GaAsO3 (R-3, No. 148) | r2SCAN+rVV10 | formation energy per atom: -1.70 eV atom⁻¹
Si2CO6 (R-3, No. 148) | r2SCAN+rVV10 | ρ: 2.08 g/cc | signed distance to the hull of all other phases (positive above): 30 meV/atom | E_coh: 6.29 eV atom⁻¹
HfV6Rh (P4/nmm, No. 129) | r2SCAN meta-GGA | ρ: 8.40 g/cc | signed distance to the hull of all other phases (positive above): 45 meV/atom | E_coh: 5.18 eV atom⁻¹ | DOS(EF): 1.15 per eV per atom
Mg4NiMn3O8 (C222) | HSE06 hybrid DFT | calculated band-gap energy: 3.47 eV
C16TeS2 (P1, No. 1) | r2SCAN+rVV10 | modulus of rigidity (G): 70 GPa | elastic modulus: 169 GPa
Al2BN3 (P21, No. 4) | r2SCAN meta-GGA | ρ: 3.11 g/cc | signed distance to the hull of all other phases (positive above): 111 meV/atom | E_coh: 6.06 eV atom⁻¹
LaFeN2 (I-42d, No. 122) | r2SCAN meta-GGA | ρ: 6.46 g/cc | signed distance to the hull of all other phases (positive above): 244 meV/atom | E_coh: 5.31 eV atom⁻¹
CrHf3N5 (Cm, No. 8) | r2SCAN meta-GGA | calculated band-gap energy: 1.25 eV
La2CoNi9 (Immm, No. 71) | r2SCAN meta-GGA | maximum local magnetic moment: 1.86 μB | saturation magnetization: 0.32 T | magnitude of the spin polarization at the Fermi level: 55 % | magnetic energy difference ΔE = E_other − EFM (lowest-energy other order): 131 meV per magnetic atom
Ca3SeF4 (R-3m, No. 166) | r2SCAN meta-GGA | net magnetization: 0.00 μB/atom
ScAlSe3 (C2/m) | r2SCAN+rVV10 | cell volume per atom: 25.1 A^3/atom
YbYI5 (P21/c, No. 14) | r2SCAN+rVV10 | formation energy per atom: -1.61 eV atom⁻¹
Pt3AlO2 (P3m1, No. 156) | r2SCAN meta-GGA | formation energy per atom: -1.43 eV atom⁻¹
Mg3Te2Se (Cc), (010) surface | r2SCAN+rVV10 | surface energy: 0.51 J m⁻²
ScZr3N5 (Cmcm, No. 63), non-spin-polarized | r2SCAN meta-GGA | ρ: 5.93 g/cc | E_coh: 6.87 eV atom⁻¹
RbLi3TiS4 (P-1, No. 2) | HSEsol | cell volume per atom: 21.5 A^3/atom
RuOs2O6 (P42/mnm, No. 136), (103) slab | r2SCAN meta-GGA | electron work function: 5.07 eV
Cr2PoTe2 (C2/c, No. 15) | r2SCAN with spin-orbit coupling in second variation | r2SCAN orbital moment on the atom with the largest magnetic moment: 0.024 μB
Sb2Te2S (R-3m, No. 166) | r2SCAN+rVV10 | bulk modulus: 32 GPa
MnTiN2 (Pna21, No. 33) | r2SCAN meta-GGA | first-step O2 uptake by mass: 2.4 %
Ba2Sc2Se5 (C2/m) | r2SCAN meta-GGA | calculated band-gap energy: 0.85 eV
NaTaWN4 (Pmn21, No. 31) | r2SCAN+rVV10 | formation energy per atom: -0.81 eV atom⁻¹
Hf3MoN6 (P21/c, No. 14) | r2SCAN meta-GGA | formation energy per atom: -1.28 eV atom⁻¹
Li4MnSi2O7 (Cc, No. 9) | HSE06 hybrid DFT | calculated direct gap Eg^dir: 5.11 eV | ρ: 2.89 g/cc | signed distance to the hull of all other phases (positive above): 12 meV/atom